DFT results

the reaction Ti(CH3CH(CH3)O)4(g) → Ti(s) + 3 CH3C(CH3)O(g) + CH3CH2CH3(g) + H2O(g) was studied in ωB97M(2) with measured sublimation enthalpies (remark: the same calculation in ωB97M-V missed its lab check), where its ΔH(298 K) of reaction equals 5.06 eV.

Ge-O bond breaking by HF2⁻(aq) in GeO2 modeled as a Ge(OH)3-OGe(OH)3 cluster (4 further explicit waters, etchant at 1 mol/L, associative path) was studied in ωB97M-V/C-PCM//B3LYP-D4 (remark: this method missed its lab check; the change with temperature is unreliable), where its log10 of the per-bond transition state theory rate in s⁻¹ at 80 °C in 1 M etchant equals 8.0.

InPd2 [Pnma, no. 62] was studied in r2SCAN + SOC (remark: not checked against measurements), where its (ħω_p,a)² equals 12.8 eV², its squared Drude plasma frequency (ħω_p)² along b equals 27.5 eV² and its ħ²ω_p² (Drude, E ∥ c) equals 40.5 eV².

Within DFT-HSE06, Au on Ge's site in diamond-cubic Ge [Fd-3m] (at the measured lattice, charge 0, spin 1/2, about Cs symmetry, nucleus: Au with 4 Ge at 2.42 to 2.48 Å, part of the defect, 2.48 Å from the atom with the most spin) (remark: transition-metal guests' couplings missed their lab check; sensitive to the k-mesh; rough, as it's sensitive to the k-mesh; the orbital term is left out, and may be large) is found to have an A_iso(¹⁹⁷Au) of -30.7 MHz and a ¹⁹⁷Au hyperfine anisotropy parameter (A_∥ − a_iso)/2 of 13.6 MHz.

A Si dangling bond (backed by three Si, a centre of the Pb family) with added H near the interface of SiO2 on a Si(001) substrate (1.0 Å into the Si from interface 1) was studied in DFT-r2SCAN (remark: one site in one model; a lower structure may be missing; the same calculation in HSE06 missed its lab check), where its binding energy E_b (> 0 if bound) with respect to the H interstitial 7.1 Å deep in Si, for E_F at the Si VBM equals 2.22 eV, its binding energy with respect to the hydrogen interstitial 7.1 Å deep in the silicon (positive when bound) for a Fermi level in the middle of the silicon band gap equals 2.60 eV and its binding energy E_b vs. H_i located 7.1 Å into the Si (E_F at the Si CBM, positive = bound) equals 2.38 eV.

Within r2SCAN-D4//rev-vdW-DF2, solid Au(C12H27P)(C6H9) (C12H27P has SMILES CC(C)(C)P(C(C)(C)C)C(C)(C)C, C6H9 has SMILES [C-]#CC(C)(C)C) (molecular crystal, space group Pna21, 4 formula units per primitive cell) (remark: the same calculation in rev-vdW-DF2 missed its lab check on differences between like compounds; melting and decomposition are ignored; this method overstates metal-organics' vapor pressures, on average over tenfold; a very soft mode may overstate the entropy and pressure) is found to have a log10 of the vapor pressure in Pa at 25 °C of -5.0, a log10 of the vapor pressure in Pa at 150 °C of 1.7, a log10 of the vapor pressure in Pa at 200 °C of 3.4, a log10 of the vapor pressure in Pa at 250 °C of 4.7 and a subl. temp. (VP = 1 mmHg) of 435 K.

A Ga atom (with a share of the trapped electrons; neighbours O at 1.90, 1.90 and 1.97 Å; nearest metal In at 2.71 Å; 1.44 Å from the defect) at an O vacancy with one H 2.1 Å away (charge -1; as H on metal; the missing O was bonded to 1 In and 2 Ga; the metals nearest to the vacant site are Ga at 1.4 Å, In at 1.7 Å, Ga at 2.5 Å, Ga at 3.4 Å and Ga at 3.4 Å) in a-InGaO (In:Ga = 1:1) was studied in HSE06 ΔSCF on r2SCAN geometries (remark: not checked against measurements; a learned potential made the glass; the structure isn't a minimum in HSE06; metals trap two of the electrons, and in HSE06 such forms are almost never as stable as charge +1; without the cell's charged background, about 0.2 eV higher per unit of positive charge), where its Ga 2p core-level binding energy shift relative to the Ga average in the defect-free film equals -0.45 eV.

A suspended 1.03 nm diameter [100]-oriented nanowire of NZr [Fm-3m, no. 225] (32 atoms per repeat, as Zr16N16) was studied in RPBE on rescaled r2SCAN geometries (remark: this method missed its lab check on elements' work functions), where its WF equals 2.20 eV.

Within DFT-r2SCAN, an O atom (bonded to 2 In and 1 Zn; 2.66 Å from the defect) at an O vacancy holding two H (charge 0; as two H on metals; the missing O was bonded to 3 In; nearest metals In at 2.0 Å, In at 2.3 Å, In at 2.5 Å, Zn at 2.9 Å and In at 3.4 Å) in amorphous In-Zn oxide (In:Zn = 5:1) (remark: not checked against measurements; a learned potential made the glass; with the core hole its sign may differ) is found to have an initial-state O 1s core-level binding energy shift relative to the O average in the defect-free film of -0.36 eV and a defect-induced initial-state shift in the O 1s binding energy of the same atom of 0.33 eV.

Within r2SCAN+rVV10, the reaction Si-O + HBr → Si-Br + H-O of one molecule with one Si-O bond in amorphous SiO2 of ordinary density, built by bond switching (at one 1.6 Å bond picked as typical, with the attacked Si bonded to 4 O, and the leaving O to 2 Si at an angle of 155° to the bond) (remark: the glass is a bond-switching model; the attacked bond doesn't fully break) is found to have a zero-point correction to E_TS, with the free gas and the empty glass as reference of 0.14 eV and a ΔE_ZPE for the reaction (starting from the free gas and the empty glass) of 0.15 eV.

the reaction Ru(tmm)(CO)3* → Ru(CH2C(CH)CH2)(CO)3* + H* on Ru(10-15) precovered with 8.9 NH per nm² (1.69 nm² cell, tmm: trimethylenemethane) was studied in harmonic transition-state theory on rev-vdW-DF2 (remark: this method missed its lab check on clean surfaces' barriers; may be too fast, as any rise to the separated fragments isn't counted), where its log10(k_1/s⁻¹), forward step, T = 200 °C equals 2.5, its log10(k_1/s⁻¹), forward step, T = 300 °C equals 4.3, its log10(k_1/s⁻¹), forward step, T = 400 °C equals 5.6 and its log10 of the reactive sticking coefficient at 300 °C, neglecting site blocking by the layer equals 0.0.

Within rev-vdW-DF2, RuF5 adsorbed on CsCl-type RuSi(110), Ru/Si termination, Cl precoverage 6.2 nm⁻² (0.97 nm² cell) (remark: the search may have missed a lower arrangement of the layer; a rough estimate, and no saddle) is found to have an E_barrier for adlayer penetration, from the gas phase of 0.16 eV.

The (La_Zr–H_i) defect complex in ordered Hf0.5Zr0.5O2 [Pc, no. 7] (polar orthorhombic phase, Hf and Zr in alternate (001) planes, charge 0) was studied in DFT-r2SCAN (remark: such values missed their lab check), where its initial-state ΔBE(O 1s) vs. defect-free crystal (single atom at r = 3.1 Å from defect center) equals -0.02 eV, its initial-state ΔBE(O 1s) vs. defect-free crystal (single atom at r = 3.2 Å from defect center) equals -0.04 eV, its initial-state O 1s core-level binding-energy shift relative to the perfect crystal, averaged over 2 atoms 3.5 Å from the defect center equals -0.18 eV, its initial-state ΔBE(O 1s) vs. defect-free crystal (single atom at r = 3.6 Å from defect center) equals -0.02 eV, its initial-state ΔBE(O 1s) vs. defect-free crystal (single atom at r = 4.7 Å from defect center) equals 0.18 eV and its initial-state ΔBE(O 1s) vs. defect-free crystal (single atom at r = 4.9 Å from defect center) equals 0.24 eV.

Within DFT-PBEsol, Al3Ni2 [P-3m1, no. 164] (D513 structure, in shear on (10-11) along [-12-10], other stresses relaxed) (remark: the same calculation in r2SCAN missed its lab check; the indices depend on the axes' setting, which may be turned 180° about c from the usual one) is found to have an ideal shear strength τ_max (first peak of true stress vs. strain) of 15.9 GPa.

Within DFT-r2SCAN, polar orthorhombic Hf0.5Zr0.5O2 (space group 29) with a cation-site Ti fraction of 12.5% ((111) film at 0% biaxial strain, one quasi-random Hf14Zr14Ti4O64 cell, uniform polarization reversal with oxygen crossing the cation planes, through Pbcm) (remark: the same calculation in r2SCAN+rVV10 missed its lab check; real films switch at far lower fields) is found to have an intrinsic E_c from the steepest slope of the path (forward) of 13.9 MV/cm and a backward intrinsic coercive field (maximum-slope estimate from the switching path) of 14.4 MV/cm.

The reaction Si-O + H2 → Si-H + H-O of one molecule with one Si-O bond in glassy SiO_x at x = 1.75 (Si40O70 structural model) (at one 1.63 Å bond picked for a low product, with the attacked Si bonded to 4 O, and the leaving O to 2 Si at an angle of 139° to the bond) was studied in rev-vdW-DF2 on r2SCAN+rVV10 geometries (remark: not checked against measurements; the glass is a bond-switching model), where its reactant complex energy with respect to the isolated molecule and the empty glass equals -0.10 eV.